Simulation summary

1. Ag2ZnBr4 [No. 82]: r²SCAN+SOC formation enthalpy -0.79 eV/atom
2. Ag2SnSe3 [Imm2]: LDA formation enthalpy -0.16 eV/atom
3. Al6N5P [P31m]: r²SCAN formation enthalpy -1.35 eV/atom
4. Cr2AlB [No. 194]: PET-OMat-S (machine-learned potential) formation enthalpy -0.12 eV/atom
5. In2B3As2Sb3 [No. 160]: SG4 formation enthalpy 0.30 eV/atom
6. MgCd2ZnS4 [P-42m]: LDA (remark: doubtful: it includes the strain energy of another functional's geometry) formation enthalpy -0.93 eV/atom
7. BeZn2CdTe4 [No. 6]: PET-MAD-S 1.6 (machine-learned potential) formation enthalpy -0.54 eV/atom
8. Pb7S2SeTe4 [R3m]: PBEsol formation enthalpy -0.44 eV/atom
9. Th4N4BrF3 [No. 107]: r²SCAN+SOC formation enthalpy -2.74 eV/atom
10. Ag2SnSTe2 [No. 156]: HSE06 formation enthalpy -0.10 eV/atom
11. NbRuRhPt [No. 47]: PET-OMAD-S (machine-learned potential) formation enthalpy -0.51 eV/atom
12. Na2HOCl [P21/m]: LDA formation enthalpy -1.88 eV/atom